formula, system, method, nearest Ir neighbor distance of the B solute [angstrom], B solute charge from Bader analysis [e], volume of the Voronoi polyhedron around the B solute [Å3]
B at the Σ5 (001) twist grain boundary in fcc Ir, "most stable solute configuration, Γ = 1/0.74 atoms/nm²", r2SCAN meta-GGA, 2.10, 0.35, 9.7